crystal  system  functional  remark  result
the reaction Co(tmeda)Cl2* + Si* → Co(tmeda)Cl* + SiCl* on Co/Si-terminated CoSi(100) precovered with 14.1 Si per nm²  1.56 nm² cell, tmeda: tetramethylethylenediamine  rev-vdW-DF2  the surface itself rearranges  stretched Co-Cl bond length in the TS geometry (bond breaking) 2.95 Å; d(Cl–Si) at the transition state for the incipient bond 2.80 Å; imaginary frequency of the transition state (magnitude, rigid slab) 99 cm⁻¹; total net Bader charge of the adsorbed species in the TS geometry -0.67 e; zero-point energy correction to the forward activation energy -0.04 eV
elementary step CoCl2* → CoCl* + Cl* at the Co/Si-terminated (110) surface of CoSi2  -  rev-vdW-DF2  it probably has a faster way to split  stretched Co-Cl bond length in the TS geometry (bond breaking) 2.44 Å; imaginary frequency of the transition state (magnitude, rigid slab) 25 cm⁻¹; total net Bader charge of the adsorbed species in the TS geometry -0.81 e; zero-point energy correction to the forward activation energy -0.04 eV